Calculated properties

Si2BP (P222_1) by r2SCAN with independent particles and G0W0's gap -> spread of the onset of absorption between polarisations 0.39 eV, electronic permittivity by independent particles 10.58, limiting solar efficiency of a film 500 nm thick 14.2 %, absorption coefficient at 589 nm 2.01 per μm
Ge2VO6 (C2/c) by r2SCAN+U with independent particles and r2SCAN+U's gap -> spread of the onset of absorption between polarisations 0.22 eV, electronic permittivity by independent particles 4.34, absorption coefficient at 589 nm 0.00 per μm, limiting solar efficiency of a film 50 nm thick 5.3 %
HgTl2SiSe4 (I-42m), gap: own, wavelength: 589, thickness: 500 by r2SCAN with independent particles and r2SCANh's gap -> spread of the onset of absorption between polarisations 0.18 eV, absorption coefficient at 589 nm 0.23 per μm, limiting solar efficiency of a film 500 nm thick 14.0 %, electronic permittivity by independent particles 8.05
sodium tantalum nitride NaTaN2 (R-3m), gap: HSE06, wavelength: 589, thickness: 500 by r2SCAN with independent particles and HSE06's gap -> spread of the onset of absorption between polarisations 0.30 eV, absorption coefficient at 589 nm 0.00 per μm, limiting solar efficiency of a film 500 nm thick 4.0 %, electronic permittivity by independent particles 7.28